Crystal; Space group; System; Method; Theoretical band gap [eV]
RhPd; P4/mmm; -3.6% uniaxial strain along [110], other dimensions held; PBE; 0.00